Calculated properties

When a neutral Mg vacancy (site 2 of 2) in Mg2ScSbO6 (R3) (40-atom cell) is calculated with r2SCAN meta-GGA, the average outward displacement of the defect's nearest neighbors is 0.174 Å and the displacement d_max of the most displaced host atom is 0.215 Å.
When cubic InRhRuHf (F-43m, #216) is calculated with r2SCAN meta-GGA, the D(E) averaged from about 0.4 eV below to about 0.4 eV above EF is 0.174 states/eV per atom.
We ran PET-OMat-S (machine-learned potential) on trigonal ordered K₁.₅Na₁.₅Bi (P3m1, #156) and found that its volume per atom is 38.9 Å^3/atom.
When the point defect Bi_Pt (next to 3 Se and 3 Te) in a sheet of Pt₃Se₄Te₂ (substituted fraction x = 1/9) is calculated with MS2, the calculated largest spacing between adjacent energy levels near the Fermi level is 0.625 eV and the calculated occupied-unoccupied gap is 0.213 eV.
We ran OFR2 on orthorhombic BaSiO₃ (P2₁2₁2₁, #19) and found that its calculated largest spacing between adjacent energy levels near the Fermi level is 4.711 eV and its calculated occupied-unoccupied gap is 4.711 eV.
When the neutral point defect B_As in monoclinic B₃NPAs (Cm, #8) (cell size N_atoms = 24) is calculated with WC, the D(E) averaged from about 0.4 eV below to about 0.4 eV above EF is 0.100 states/eV per atom.
We ran r2SCAN meta-GGA on the tetragonal RhPtLaGe₂ (100) surface (P4/nmm, #129) (thickness t = 4.3 Å) and found that its average nearest-neighbor distance is 2.538 Å, its distance between the top and bottom atomic planes of the slab is 2.668 Å and its shortest interatomic distance d_min is 2.429 Å.
We ran HSE06 hybrid DFT on the orthorhombic InCuAg₄ (010) surface (Amm2, #38) (thickness t = 8.8 Å) (remark: doubtful) and found that its D(E) averaged from about 0.2 eV below to about 0.2 eV above EF is 0.323 states/eV per atom.
When the point defect Zr_In (site 2 of 2) in triclinic InTeH (P1, #1) (substituted fraction x = 1/8) is calculated with r²SCAN+D3(BJ), the mean distance between the dopant and its 4 nearest neighbours is 2.548 Å and the volumetric strain based on volume per atom is -2.639 %.
We ran EV93 on the rhombohedral HfZnN₂ (11-20) surface (R-3m, #166) (thickness t = 13.2 Å) and found that its calculated band gap Eg is 1.67 eV.
When orthorhombic Hf₄Cu₂YLaN₈ (Amm2, #38) is calculated with HSE06 hybrid DFT, the calculated band gap Eg is 1.10 eV.
We ran DFT-LDA on the orthorhombic SnCu₂Te₃ (010) surface (Imm2, #44) (thickness t = 6.4 Å) and found that its electron work function is 4.93 eV.